{"compound": "Au3CuSn4", "space_group": "P-3m1", "method": "MACE-MPA-0 (machine-learned potential)", "volume per atom [A^3/atom]": 23}
{"compound": "Co2Pd2SiGe", "space_group": "P3m1", "system": "-0.75% [0001] uniaxial strain", "method": "DFT-PBEsol", "density of states within about 0.2 eV of the Fermi energy [states/eV per atom]": 0.664, "energy difference ΔE with respect to the unstrained lattice [meV per atom]": 0.253, "stress along the uniaxial loading direction (positive for tension) [GPa]": -0.665}
{"compound": "Sn3Si3C4Ge2", "space_group": "P3m1", "system": "+1% [1-100] uniaxial strain", "method": "rev-vdW-DF2", "density of states within about 0.4 eV of the Fermi energy [states/eV per atom]": 0.150, "energy difference ΔE with respect to the unstrained lattice [meV per atom]": 0.583, "stress along the uniaxial loading direction (positive for tension) [GPa]": 1.425}
{"compound": "PdNi3Si2", "space_group": "P-3m1", "method": "PET-OMat-S (machine-learned potential)", "E_f [eV per atom]": -0.5}
{"compound": "PbCd5S2Se4", "space_group": "Cm", "system": "+0.75% uniaxial strain along [010]", "method": "DFT (LDA)", "remark": "doubtful", "hole effective mass m_h* harmonically averaged over directions [m_0]": 0.865}
{"compound": "Ga2TeSe", "space_group": "P-6m2", "method": "PBEsol+D3", "E_f [eV per atom]": -0.4}
{"compound": "Ba2LaRu3O9", "space_group": "P-3m1", "method": "DFT (LDA)", "magnetization M [μB/atom]": 0.1}
{"compound": "TiS2", "space_group": "P-3m1", "system": "+0.5% biaxial strain in the (0001) plane", "method": "GFN1-xTB (tight binding)", "remark": "doubtful: it relaxed to a cell whose proportions differ from the given one's by over 8%; without LO-TO splitting", "highest phonon wavenumber at q = 0 (without LO–TO splitting) [cm-1]": 310}
{"compound": "chalcopyrite cadmium silicon diarsenide", "space_group": "I-42d", "method": "DFT-PBEsol", "volume per atom [A^3/atom]": 24}
{"compound": "AgPb3", "space_group": "P63/mmc", "method": "DFT-PBEsol", "volume per atom [A^3/atom]": 27}
{"compound": "HfTiSi4", "space_group": "F222", "system": "+2% [001] uniaxial strain", "method": "DFT-PBE", "volume per atom [A^3/atom]": 15}
{"compound": "Ca3Hf3Cd2C2", "space_group": "P-4m2", "system": "-1.5% biaxial strain in the (001) plane", "method": "DFT-r2SCAN", "energy difference ΔE with respect to the unstrained lattice [meV per atom]": 4.497, "average in-plane stress (tensile positive) [GPa]": -2.509}